Simulation summary

With r2SCAN meta-GGA, we obtain for the (110) face of MnCo3 in Cmmm, No. 65 a surface energy of 2.6 J/m².

With r²SCAN's bands fitted to HSE06's (with spin-orbit coupling), we obtain for AgTe in Pbca, No. 61 (temperature: 600, bands: hse06, carriers: electrons, doping: 19) a band gap of the bands used, in HSE06 with spin-orbit coupling of 0.95 eV.

Calculations on Mg(XeF2)2(BF4)2 in Fdd2, No. 43 with r²SCAN+rVV10 yield a density of 3.32 g/cm³, an energy above competing phases of 18 meV/atom and a cohesive energy of 3.85 eV/atom.

Calculations on Ca6FeN5 in P63/mcm, No. 193 with r2SCAN meta-GGA yield a shear modulus of 39 GPa and a Young's modulus of 101 GPa.

Calculations on Hf7C5Cl4 in P-3m1, No. 164 with r2SCAN meta-GGA yield a width of the hyperbolic range of photon energy of 0.40 eV, a chroma C* of 8, a lightness L* of 59, a redness a* of 1, a yellowness b* of 8 and a least plasma energy over polarisations of 0.20 eV.

With r²SCAN+rVV10, we obtain for CaHgO2 in C2/m, No. 12 a calculated band gap of 2.9 eV.

Calculations on InGaTe5 in P-42c, No. 112 (temperature: 300) with Boltzmann equation in PET-MAD, on a structure that the potential relaxed and DFT didn't yield a share of the lattice thermal conductivity that is tunnelling between modes at 300 K by the Boltzmann equation in a learned potential of 5.73 %, a share of the heat-carrying phonons' scattering that is by four-phonon collisions at 300 K by the Boltzmann equation in a learned potential of 10.1 %, a free path beyond which half of the heat is carried at 300 K by the Boltzmann equation in a learned potential of 19.9 nm, a lattice thermal conductivity along a at 300 K by the Boltzmann equation in a learned potential of 1.04 W/(m K), a lattice thermal conductivity along b at 300 K by the Boltzmann equation in a learned potential of 1.04 W/(m K) and a lattice thermal conductivity along c at 300 K by the Boltzmann equation in a learned potential of 2.04 W/(m K).

With r2SCAN meta-GGA, we obtain for the (11-23) face of Ti3ON in R-3, No. 148 a work function of 3.9 eV.

With r²SCAN+rVV10, we obtain for CsAg3Hg2SnAs4Te2Se10 in P1, No. 1 a formation energy of -0.3 eV per atom.

Calculations on LiAgTiO3 in C2/m, No. 12 (gap: HSE06, wavelength: 589, thickness: 500) with an independent-particle absorption spectrum (r²SCAN, shifted to HSE06's gap) yield a calculated height of the onset of absorption above the band gap of 0.06 eV, a refractive index at 589 nm of 2.46 and a birefringence at 589 nm of 0.080.

With r²SCAN-L, we obtain for BaKrF8 in P422, No. 89 (element: F) a mean shielding of ¹⁹F of -775 ppm and a spread of ¹⁹F's shielding between its sites of 0 ppm.

With HSE06 hybrid DFT, we obtain for CaScTaNbO3N3 in R3 an electronic permittivity of 6.63, a lowest optical vibration at Γ of 69 cm⁻¹ and a highest vibration at Γ, with the longitudinal shift of 973 cm⁻¹.